1. TaSi2 (P3212), Sc substituting for Ta, 1 in 9: r2SCAN lattice constant a 4.790 Å, lattice constant c 6.595 Å, mean distance from the doped site to its 10 nearest neighbours 2.723 Å, change in volume per atom 1.047 %